First-principles data

Compound & Symmetry & System & Method & Remark & Smallest-magnitude principal value of the ¹⁴N hyperfine tensor [MHz] & ¹⁴N A-tensor eigenvalue of intermediate magnitude [MHz] & Largest-magnitude principal value of the ¹⁴N hyperfine tensor [MHz] & Core-polarization contribution to the ¹⁴N isotropic hyperfine coupling constant [MHz] \\
\hline
wurtzite GaN & P63mc & Hg on Ga's site, charge 0, spin 1/2, about Cs symmetry, nucleus: N with 3 Ga at 1.90 to 1.92 Å and 1 Hg at 2.18 Å, 3.59 Å from the atom with the most spin, mean of 2 alike & DFT-HSE06 & - & -1.48 & -1.65 & 7.47 & -2.89 \\
h-BN & P63/mmc & C on B's site next to a vacancy of B, at the measured lattice, charge 0, spin 1, about Cs symmetry, nucleus: N with 1 C at 1.30 Å and 1 B at 1.45 Å, 2.77 Å from the atom with the most spin & DFT-HSE06 & not fully relaxed & 31.6 & 32.6 & 48.7 & -5.23 \\